compound; space group; case; functional; result
TiAl3-type VPt3; -; (001) face; r²SCAN; surface energy per unit area 2.02 J m-2
AgNbS2; P63/mmc; -; r²SCAN; "mass density 6.23 g/cm^3; crystal binding energy relative to isolated atoms 4.66 eV atom⁻¹"
Rb2NpF6; Cmcm, orthorhombic; -; r²SCAN; average volume per atom 17.4 Å³/atom
Co2V2O7 (cobalt(II) pyrovanadate); Fdd2, orthorhombic; -; r2SCAN+U; "mass density 3.87 g/cm^3; decomposition energy ΔE_d (compound minus competing phases) 20 meV atom⁻¹"
CsAg2GaF6; R3, rhombohedral; -; HSE06; computed electronic band gap 3.67 eV
EuBeTaO5; C2/c, monoclinic; -; r²SCAN; computed electronic band gap 0.50 eV
Ti2CP; P6_3/mmc, hexagonal; -; r²SCAN; computed electronic band gap 0.00 eV
V3Mo2GaC4; P-6m2, hexagonal; -; r²SCAN; "shear elastic modulus 153 GPa; Young's modulus (Y) 385 GPa"
Na2PtBr6 (sodium hexabromoplatinate); Fm-3m, cubic; -; G0W0 with spin-orbit coupling; computed electronic band gap 2.85 eV
CoPt2Cu; P4/mmm, tetragonal; -; r²SCAN; E_form -0.15 eV atom⁻¹
CeCoSi2; Cmcm, orthorhombic; -; PBE; "mass density 6.31 g/cm^3; crystal binding energy relative to isolated atoms 5.41 eV atom⁻¹; N(E_F) 0.89 per eV per atom"
NiCo2O2F4; P4_2/mnm, tetragonal; -; r2SCAN+U; "mass density 4.92 g/cm^3; decomposition energy ΔE_d (compound minus competing phases) 168 meV atom⁻¹"
LaAuO2(SeO4); P2/c, monoclinic; -; r2SCAN+rVV10; net magnetization 0.00 μB/atom
KCrHfO4; Pm; -; r2SCAN+U; "largest atomic magnetic moment 2.47 μB; magnetization 0.00 T; lowest energy among non-FM spin configurations, referenced to FM -1.5 meV per magnetic atom"
NaTh3PSe5; Pmn2_1, orthorhombic; -; r2SCAN+rVV10; average volume per atom 25.9 Å³/atom
Pd3Pt3In2Ge; P-62m, hexagonal; -; r²SCAN; E_form -0.45 eV atom⁻¹